Crystal & Symmetry & Theory & Result \\
\hline
Cu6AlGe & Pmm2 & r2SCAN & color coordinate difference a* − b* 21.7 \\
MgIn2GeN4 & I-42m, no. 121 & HSE06 & calculated lowest direct bandgap 1.97 eV \\